First-principles data

At the r²SCAN level, the (102) NbRe4Ta4W surface (I4/mmm) shows a surface energy of 3.60 J/m².
According to r²SCAN, the (113) MoSe3TeW surface (Cm) (remark: may be polar) has a surface energy of 0.60 J/m².
At the r²SCAN level, the (101) AsFeHf surface (Pnma) shows a surface energy of 1.78 J/m².
According to r²SCAN, the (100) FeMnSiV surface (F-43m) (NSP calculation) has a surface energy of 3.92 J/m².
According to r²SCAN, the (110) samarium oxycarbonate surface (C2/c) (remark: may be polar) has a surface energy of 1.13 J/m².
At the r²SCAN level, the (211) CsCl-type HfRu surface shows a surface energy of 2.72 J/m².
According to r²SCAN, the (001) surface of CoNi2Si3 (Cmmm) has a surface energy of 1.82 J/m².
At the r²SCAN level, the (023) Ga3Ni2Pt surface (P2_12_12_1) (NSP calculation) shows a surface energy of 1.48 J/m².
At the r²SCAN level, the (110) L10 AuPd surface (P4/mmm) shows a surface energy of 1.47 J/m².
According to r²SCAN, the (001) As2MoSe surface (P-1) has a surface energy of 0.38 J/m².
According to r2SCAN+rVV10, the (01-12) surface of NaPb12WS14 (R-3) has a surface energy of 0.48 J/m².
According to r²SCAN, the (331) Ni4VZr surface (F-43m) has a surface energy of 2.47 J/m².
According to r²SCAN, the (10-11) CHfO2Sc2 surface (P6_3/mmc) has a surface energy of 1.69 J/m².
According to r²SCAN, the (213) Cu2La3Sb4 surface (I-42d) has a surface energy of 0.86 J/m².
According to r²SCAN, the (0001) Ba2Pd6Si surface (R-3m) has a surface energy of 0.95 J/m².
According to r²SCAN, the (11-21) Ga2GeLa6 surface (P-62m) has a surface energy of 0.82 J/m².
According to r²SCAN, the (001) As2CsGe2Ru4Sr surface (P4/mmm) (alternative termination) has a surface energy of 0.57 J/m².
According to r²SCAN, the (211) silicon diselenide surface (I-43m) (remark: may be polar) has a surface energy of 0.41 J/m².
According to r²SCAN, the (111) FeGeRhRu surface (F-43m) has a surface energy of 2.10 J/m².
According to r2SCAN+rVV10, the (310) surface of BaAl2Te4 (P4/nbm) has a surface energy of 0.41 J/m².
At the r²SCAN level, the (112) Ir5MoPt3 surface (Imm2) shows a surface energy of 2.73 J/m².
At the r²SCAN level, the (211) surface of Ir3CuAl4 (Im-3m) shows a surface energy of 1.84 J/m².
At the r2SCAN+rVV10 level, the (101) Al12C5S8 surface (I-4) shows a surface energy of 1.65 J/m².
According to r²SCAN, the (112) surface of Th2MoN3 (Immm) has a surface energy of 1.61 J/m².